formula	symmetry	theory	wavenumber of the lowest-lying optical phonon at the Brillouin zone centre (negative if imaginary) [cm^-1]
Hf$_3$NbC$_4$	Pm$\bar{3}$m	HSE06	162.8